1. Ge(100)-(2×1) slab fully Cl-capped at the dimers, one Cl per dimer atom, etch step (*Ge)2(*GeCl)GeCl + Cl2(g) → (*Ge)(*GeCl)GeCl2 + *GeCl (Cl2 breaking the Ge-Ge back bond), cell area 1.28 nm²: r2SCAN+rVV10 (remark: this method missed its lab check on barriers; a lower path may exist; its electronic state is in doubt) activation barrier (from the adsorbed state) 1.16 eV, transition-state energy (relative to the separated reactants) 0.97 eV, reverse barrier 2.56 eV, overall barrier (largest rise from any state to a later one) 1.16 eV